With rev-vdW-DF2, we obtain for tetragonal AlPt3 [P4/mbm, tetragonal] an energy of a Pm-3m polymorph relative to this structure of 0.019 eV/atom and an energy of a I4/mcm polymorph relative to this structure of 0.002 eV/atom.